Compound & Space group & Method & Result \\
\hline
MgHf$_{3}$Pt$_{2}$ & Pmc2$_{1}$ & r²SCAN & intraband plasma frequency 2.28 eV; v$_{F}$,rms 2.62 ×10⁵ m/s; bulk resistivity × electron mean free path 29.0 ×10⁻¹⁶ Ω m²; smallest principal plasma frequency 1.71 eV; largest principal value of ω$_{p}$ 2.92 eV; figure of merit ρλ along the optimal transport axis 20.6 ×10⁻¹⁶ Ω m² \\
VCo2B4 & Immm & r²SCAN & intraband plasma frequency 4.27 eV; v$_{F}$,rms 4.22 ×10⁵ m/s; bulk resistivity × electron mean free path 12.1 ×10⁻¹⁶ Ω m²; smallest principal plasma frequency 3.48 eV; largest principal value of ω$_{p}$ 4.93 eV; figure of merit ρλ along the optimal transport axis 9.07 ×10⁻¹⁶ Ω m² \\
YRu$_{4}$As$_{12}$ & Im$\bar{3}$ & r²SCAN & intraband plasma frequency 1.61 eV; v$_{F}$,rms 1.92 ×10⁵ m/s; bulk resistivity × electron mean free path 43.0 ×10⁻¹⁶ Ω m² \\
Ti4Sb & Imma & r²SCAN & intraband plasma frequency 1.99 eV; v$_{F}$,rms 1.85 ×10⁵ m/s; bulk resistivity × electron mean free path 25.9 ×10⁻¹⁶ Ω m²; smallest principal plasma frequency 1.86 eV; largest principal value of ω$_{p}$ 2.08 eV; figure of merit ρλ along the optimal transport axis 25.1 ×10⁻¹⁶ Ω m² \\